With hybrid DFT (HSE06), we obtain for a 2D sheet of I2N2TiZr (space group Pmm2, orthorhombic) (2 layers thick) a calculated band gap of 1.1 eV.
Calculations on the (11-20) surface plane of CuPt-ordered In0.5Ga0.5As (space group R3m, rhombohedral) (6.2 Å thick) with DFT (PBE) yield a surface energy σ of 0.5 J m-2.
Calculations on V substituting for Ta (site 1 of 5) in Ta5NbC3 (space group Cm) (10% V) with DFT (PBEsol) yield a DOS near EF (about ±0.4 eV) of 0.353 states/eV per atom.
Calculations on an In_Si center in B20 CoSi (1 in every 16 substituted) with DFT (PBE) (remark: doubtful) yield a total spin moment ms of the cell of 0.403 μ_B and a largest atomic spin magnetic moment of 0.041 μ_B.